Computed values

Within harmonic transition-state theory on r2SCAN+rVV10//rev-vdW-DF2, the surface step SiH₃N(CH₃)₂* → N(CH₃)₂* + SiH₃* on NiSi(111), nickel/silicon-terminated, precovered by 0.6 iPr-dad per nm² (1.54 nm² cell, iPr-dad: 1,4-diisopropyl-1,4-diazabutadiene) (remark: the same calculation in rev-vdW-DF2 missed its lab check on clean surfaces' barriers; may be too fast, as any rise to the separated fragments isn't counted) is found to have a log10 of the reactive sticking coefficient at 300 °C, neglecting site blocking by the layer of 0.0.
Within harmonic transition-state theory on optB88-vdW//rev-vdW-DF2, HCOOH* dissociation to HCOO* + H* on CO/Ru(0001) with 5.9 CO species/nm² (1.02 nm² cell) (remark: the same calculation in rev-vdW-DF2 missed its lab check on clean surfaces' barriers; any barrier to entering the layer is left out) is found to have a log10 of the reactive sticking coefficient at 300 °C, neglecting site blocking by the layer of 0.0.
Within harmonic transition-state theory on r2SCAN+rVV10//rev-vdW-DF2, CH₃CH₂I* dissociation to CH₃CHI* + H* on CO/Ir(111) with 7.8 CO species/nm² (1.03 nm² cell) (remark: the same calculation in rev-vdW-DF2 missed its lab check on clean surfaces' barriers; the barrier may be too high, as the path starts above the reactants' lowest state; the layer rearranges into a higher form than its reference, and a lower one may exist) is found to have a log10 of the reactive sticking coefficient at 300 °C, neglecting site blocking by the layer of -7.3.
HCHO* dissociation to HCO* + H* on CH₂CHCHCH₂/Mo(110) with 1.8 CH₂CHCHCH₂ species/nm² (1.12 nm² cell) was studied in harmonic transition-state theory on r2SCAN+rVV10//rev-vdW-DF2 (remark: the same calculation in rev-vdW-DF2 missed its lab check on clean surfaces' barriers; the layer has a lower arrangement that the search missed; any barrier to entering the layer is left out), where its log10 of the reactive sticking coefficient at 300 °C, neglecting site blocking by the layer equals 0.0.
Within harmonic transition-state theory on rev-vdW-DF2, the reaction Rh(CH2CHCH2)3* → Rh(CH2CHCH2)2(CH2CHCH)* + H* on Rh(111) precovered with 10.2 O per nm² (1.57 nm² cell) (remark: this method missed its lab check on clean surfaces' barriers; any barrier to entering the layer is left out; may be too fast, as any rise to the separated fragments isn't counted) is found to have a log10 of the reactive sticking coefficient at 300 °C, neglecting site blocking by the layer of 0.0.
Si₃H₈(a) → SiH₃SiHSiH₃(a) + H(a) on Si-terminated Mo₃Si(110) predosed to a coverage of 14.8 F atoms/nm² (1.35 nm² cell) was studied in harmonic transition-state theory on optB88-vdW//rev-vdW-DF2 (remark: the same calculation in rev-vdW-DF2 missed its lab check on clean surfaces' barriers; the surface itself rearranges; counts from the reactant's rearranged layer; may include a further rebuilding of the surface), where its log10 of the reactive sticking coefficient at 300 °C, neglecting site blocking by the layer equals -12.8.
Within harmonic transition-state theory on r2SCAN+rVV10//rev-vdW-DF2, the reaction NiCp(NO)* → Ni(Cp)* + NO* on Al/Ni-terminated NiAl(110) precovered with 4.3 C2H5 per nm² (0.94 nm² cell) (remark: the same calculation in rev-vdW-DF2 missed its lab check on clean surfaces' barriers; the barrier may be too high, as the path starts above the reactants' lowest state; the layer rearranges into a higher form than its reference, and a lower one may exist; may be too fast, as any rise to the separated fragments isn't counted) is found to have a log10 of the reactive sticking coefficient at 300 °C, neglecting site blocking by the layer of 0.0.
Within harmonic transition-state theory on rev-vdW-DF2, the reaction Ti(N(CH3)2)2Cl2* → Ti(N(CH3)2)2Cl* + Cl* on Si-terminated C54-TiSi2(111) precovered with 5.1 I per nm² (1.36 nm² cell) (remark: this method missed its lab check on clean surfaces' barriers; the barrier may be too high, as the path starts above the reactants' lowest state; the layer rearranges into a higher form than its reference, and a lower one may exist; any barrier to entering the layer is left out; may be too fast, as any rise to the separated fragments isn't counted) is found to have a log10 of the reactive sticking coefficient at 300 °C, neglecting site blocking by the layer of -4.2.
the transfer of one hydrogen atom from CoH(PF₃)₄* to the surface, leaving Co(PF₃)₄*, on CoSi(100) (Co/Si-terminated, 2.6 preadsorbed PF₃/nm²) (1.56 nm² cell) was studied in harmonic transition-state theory on RPBE//rev-vdW-DF2 (remark: may be too fast, as any rise to the separated fragments isn't counted), where its log10 of the reactive sticking coefficient at 300 °C, neglecting site blocking by the layer equals -18.7.
the reaction Co(acac)3* → Co(acac)2* + acac* on Si-terminated CoSi2(111) precovered with 16.1 Si per nm² (1.49 nm² cell, acac: acetylacetonate) was studied in harmonic transition-state theory on RPBE//rev-vdW-DF2 (remark: the barrier may be far too high, as the path may not begin at the reactant's lowest pose; DFT didn't follow the whole path; may be too fast, as any rise to the separated fragments isn't counted), where its log10 γ at 300 °C, γ = reaction probability per gas-surface collision equals -23.9.
Mo(PF₃)₆* dissociation to Mo(PF₃)₅* + PF₃* on Si-terminated MoSi₂(112) (tetragonal phase) was studied in harmonic transition-state theory on rev-vdW-DF2 (remark: this method missed its lab check on barriers), where its log10 γ at 300 °C, γ = reaction probability per gas-surface collision equals -12.3.